Calculated properties

crystal	symmetry	expt.	theory	density [g/cm³]	energy above competing phases [meV/atom]	cohesive energy [eV/atom]
As2K2Pd	#63	-	r²SCAN+rVV10	4.05	-69	3.09
copper(I) thiocyanate	#186	CuSCN (phase not stated): density = 2843 kg/m³, or 2.843 g/cm³ (298 K)	r²SCAN	2.98	286	4.68